[r2SCAN meta-GGA] S in place of Co at the Σ3 (112)[1-10] symmetric tilt boundary of CaF2-structure CoSi2, Co-site substitution at the site of greatest compression, GB area per solute 1.04 nm² (remark: not checked against measurements): energy change on moving the solute from a substitutional site in bulk CoSi2 to the segregation site = 0.65 eV